| Crystal | Space group | Method | Colour CIELAB (L*) | Colour CIELAB (a*) | Colour CIELAB (b*) | Colour CIELAB (C*) |
|---|---|---|---|---|---|---|
| Ca5Pd6Si6 | Im-3m | r2SCAN | 71 | -9 | -5 | 10 |
| CaY₄Al₅ | P4/mmm | r2SCAN | 82 | -1 | 1 | 2 |
| CaWB₄ | Pbam | r2SCAN | 73 | 0.00 | 1 | 1 |
| CaNi₃Ge₂ | P6/mmm | r2SCAN | 74 | 1 | 7 | 7 |
| Zr₂NiAs | Amm2 | r2SCAN | 77 | -1 | 8 | 8 |
| LaPt2As2 | P4/nmm | r2SCAN | 73 | 1 | -1 | 1 |
| Mn₅PdS₈ | F-43m | r2SCAN | 64 | 4 | -7 | 8 |
| SrMg₂Zn₂Ge₂ | R-3m | r2SCAN | 78 | 4 | -6 | 7 |
| Y₈PtSe₃S₄ | R-3m | r2SCAN | 67 | 1 | 9 | 9 |
| LaNi₂Al₁₀ | Cmcm | r2SCAN | 85 | 0.00 | 2 | 2 |
| PdGaAl | F-43m | r2SCAN | 90 | -3 | 38 | 38 |
| ScIn₄ | I4/m | r2SCAN | 87 | -1 | -2 | 2 |
| AgPd₆Se₈ | R-3 | r2SCAN | 79 | -1 | 3 | 3 |
| Ta₄Nb₅Ru | P4/mmm | r2SCAN | 80 | 3 | 5 | 6 |
| Zr3Al5 | Pmmm | r2SCAN | 77 | 1 | 1 | 1 |
| TaNb3C4 | Cmmm | r2SCAN | 72 | 3 | 15 | 15 |